Computed values

| formula | system | method | smallest separation between an Hf atom of the molecule and an C atom of an inhibitor [Å] | z(Hf, precursor) − z(top heavy atom, undisturbed layer) [Å] | net QTAIM (Bader) charge of the adsorbed species [e] |
|---|---|---|---|---|---|
| bare (110) face of tungsten | HfCl4 adsorbed on a full inhibitor layer of benzenethiol (bound by PhSH → C6H5S* + ½ H2; 2.0 per nm²), 1.48 nm² surface unit cell | r²SCAN+rVV10 | 2.51 | 2.5 | -0.13 |